Calculated properties

According to r2SCAN on HSE06 geometries, the scandium-vacancy pair (Sc_Al–V_N) in wurtzite AlN (charge 0, spin 1/2, about Cs symmetry, nucleus: N with 4 Al at 1.89 to 1.92 Å, 3.58 Å from the atom with the most spin, mean of 2 alike) (remark: in a test radical the isotropic part was over 25% off the all-electron value) has an isotropic ¹⁴N hyperfine coupling a of 5.93 MHz and an axial ¹⁴N hyperfine coupling b (A∥ = a + 2b) of 0.71 MHz. At the PBEsol on HSE06 geometries level, the calcium-zinc pair (Ca_Ga–Zn_Ga) in wurtzite GaN (charge -1, spin 1/2, about Cs symmetry, nucleus: N with 3 Ga at 1.91 to 1.92 Å and 1 Zn at 2.00 Å, 3.11 Å from the atom with the most spin, mean of 2 alike) shows an isotropic ¹⁴N hyperfine coupling a of 2.14 MHz, an axial ¹⁴N hyperfine coupling b (A∥ = a + 2b) of 2.33 MHz, a quadrupole coupling eQVzz/h of ¹⁴N of -0.62 MHz and a net spin on the atom (in its Voronoi cell) of 0.045 electrons. According to DD-PBE0 on HSE06 geometries, Be on B's site in h-BN in P63/mmc (at the measured lattice, charge 0, spin 1/2, about C2v symmetry, nucleus: N with 2 B at 1.41 Å and 1 Be at 1.54 Å, 2.69 Å from the atom with the most spin, mean of 2 alike) has an isotropic ¹⁴N hyperfine coupling a of 1.67 MHz, an axial ¹⁴N hyperfine coupling b (A∥ = a + 2b) of 2.53 MHz, a quadrupole coupling eQVzz/h of ¹⁴N of -2.23 MHz and a net spin on the atom (in its Voronoi cell) of 0.050 electrons. At the r2SCAN on HSE06 geometries level, the aluminum-phosphorus pair (Al_Si–P_Si) in sinoite (Si2N2O) (charge +1, spin 1/2, about C1 symmetry, nucleus: N with 2 Si at 1.76 to 1.77 Å and 1 Al at 1.92 Å, with the most spin) (remark: in a test radical the isotropic part was over 25% off the all-electron value) shows an isotropic ¹⁴N hyperfine coupling a of 38.7 MHz and an axial ¹⁴N hyperfine coupling b (A∥ = a + 2b) of 31.2 MHz. At the DD-PBE0 on HSE06 geometries level, interstitial Ir in beta-Si3N4 in P63/m (charge 0, spin 1/2, about C1 symmetry, nucleus: N with 3 Si at 1.74 to 1.79 Å and 1 Ir at 2.43 Å, 2.43 Å from the atom with the most spin) shows an isotropic ¹⁴N hyperfine coupling a of 29.0 MHz, an axial ¹⁴N hyperfine coupling b (A∥ = a + 2b) of 6.62 MHz, a quadrupole coupling eQVzz/h of ¹⁴N of -1.38 MHz and a net spin on the atom (in its Voronoi cell) of 0.123 electrons.